DFT results

AM05 predicts that Pt2Al3 [#164] has a DOS near EF (about ±0.4 eV) of 0.192 states/eV per atom.

optB86b-vdW predicts that a sheet of Ta6Mo6S11NSe12 has a DOS near EF (about ±0.4 eV) of 0.484 states/eV per atom.

DFT-PBEsol predicts that a Ga substitutional on Sn (site 2 of 8) in ordered Sn0.5Ge0.1875Si0.3125 [#6] (1 of 16 replaced) has a DOS near EF (about ±0.4 eV) of 0.145 states/eV per atom.

DFT (r2SCAN) predicts that a neutral S-on-Se antisite (site 3 of 3) in Nb2SSe3 [P-6m2] (36-atom cell) has a DOS near EF (about ±0.4 eV) of 0.708 states/eV per atom.

DFT-PBEsol predicts that a neutral vacant Se site (site 2 of 3) in Sc5TeSe5 [#2] (33-atom simulation cell) has a DOS near EF (about ±0.4 eV) of 0.477 states/eV per atom.

DFT (r2SCAN) gives ZrNb2P [#63] a DOS near EF (about ±0.4 eV) of 0.475 states/eV per atom.

BEEF-vdW gives a neutral Ti vacancy (next to 3 C) in Ti3CAsN [P-3m1] (48-atom cell) a DOS near EF (about ±0.4 eV) of 0.408 states/eV per atom.

optPBE-vdW gives a Cr substitutional on Al in AlB2 [#191] (Cr doping level: 4.17%) a DOS near EF (about ±0.4 eV) of 0.142 states/eV per atom.

TM gives a neutral vacant Mn site in ScMn4Al8 [#139] (26-atom simulation cell) a DOS near EF (about ±0.4 eV) of 0.672 states/eV per atom.

hybrid DFT (HSE06) predicts that MoPt2Cu [#123] has a DOS near EF (about ±0.4 eV) of 0.441 states/eV per atom.

HISS+SOC predicts that IrRuPt8Ni2Si8 [#6] has a DOS near EF (about ±0.4 eV) of 0.299 states/eV per atom.

hybrid DFT (HSE06) gives Ti6NiAl2 [P-62m] a DOS near EF (about ±0.4 eV) of 0.710 states/eV per atom.

DFT (r2SCAN) predicts that ordered Ta0.5Nb0.5Mo [#123] has a DOS near EF (about ±0.4 eV) of 0.700 states/eV per atom.

DFT (r2SCAN) gives a Se substitutional on Te in Ca3NTe [#166] (1 of 7 replaced) a DOS near EF (about ±0.4 eV) of 0.359 states/eV per atom.

hybrid DFT (HSE06) gives Mg3Ag2Ga9 [#12] a DOS near EF (about ±0.4 eV) of 0.246 states/eV per atom.

DFT (r2SCAN) predicts that Zn substituting for Mo in WC-type MoN [P-6m2] (12.5% Zn) has a DOS near EF (about ±0.4 eV) of 0.418 states/eV per atom.

DFT-PBEsol predicts that a neutral vacant Ag site (next to 5 Ag, 1 Ru and 8 Sc) in Sc4RuAg3 [#123] (32-atom simulation cell) has a DOS near EF (about ±0.4 eV) of 0.846 states/eV per atom.

DFT (r2SCAN) predicts that Zr substituting for Ti in TiTa2Nb3C3 [R3] (1 in 4) has a DOS near EF (about ±0.4 eV) of 0.504 states/eV per atom.

DFT (r2SCAN) predicts that Li substituting for Pd (4-fold site) in ScPd7Ga2 [I4/mmm] (14.3% Li) has a DOS near EF (about ±0.4 eV) of 0.315 states/eV per atom.

hybrid DFT (HSE06) predicts that Sc4PtCu2Al [#166] has a DOS near EF (about ±0.4 eV) of 0.511 states/eV per atom.

HSEsol gives an Ag substitutional on Pd (site 2 of 2) in D022 TaPd3 (1 of 27 replaced) a DOS near EF (about ±0.4 eV) of 0.271 states/eV per atom.

DFT-PBEsol predicts that a Cr substitutional on Fe in CaFeNiSi2 [#119] (1 of 5 replaced) has a DOS near EF (about ±0.4 eV) of 0.568 states/eV per atom, a near-EF spin polarization of 0.48 %, a total spin moment ms of the cell of 1.523 Bohr magnetons and a maximum site-projected spin moment of 1.626 Bohr magnetons.

DFT (LDA) gives a Sc substitutional on Hf in HfWSi [#62] (1 of 8 replaced) a DOS near EF (about ±0.4 eV) of 0.375 states/eV per atom.

HSE06+D3(BJ) gives a neutral vacant Br site in ordered Hf0.5Ti0.5Br3 [#162] (24-atom simulation cell) a DOS near EF (about ±0.4 eV) of 0.024 states/eV per atom, a near-EF spin polarization of -49.59 %, a total spin moment ms of the cell of 3 Bohr magnetons and a maximum site-projected spin moment of 1.387 Bohr magnetons.

DFT-PBEsol predicts that ordered IrGa0.2Al0.8 [#123] has a DOS near EF (about ±0.4 eV) of 0.386 states/eV per atom.

HSE12s gives a neutral vacant Ca site in CaCu2In [#51] (32-atom simulation cell) a DOS near EF (about ±0.4 eV) of 0.324 states/eV per atom.

DFT (r2SCAN) predicts that a neutral Au self-interstitial in Sr2Au3Bi [#69] (36-atom simulation cell) has a DOS near EF (about ±0.4 eV) of 0.277 states/eV per atom.

DFT (LDA) predicts that Y4CS3 [#139] has a DOS near EF (about ±0.4 eV) of 0.306 states/eV per atom.

BEEF-vdW predicts that neutral Al on the Ni site (next to 8 Al, 5 Ni and 1 Ru) in Ru2CoNi3Al6 [#99] (48-atom simulation cell) has a DOS near EF (about ±0.4 eV) of 0.438 states/eV per atom.

DFT-PBEsol gives a neutral vacant Si site (9-fold site) in MgScPt4Si2 [#38] (24-atom simulation cell) a DOS near EF (about ±0.4 eV) of 0.355 states/eV per atom.

DFT (r2SCAN) predicts that a neutral vacant Pt site (12-fold site) in ScPt5P [#123] (28-atom simulation cell) has a DOS near EF (about ±0.4 eV) of 0.239 states/eV per atom.

TM predicts that a Br substitutional on Se (8-fold site) in Pd3Se2 [#63] (1 of 12 replaced) has a DOS near EF (about ±0.4 eV) of 0.600 states/eV per atom.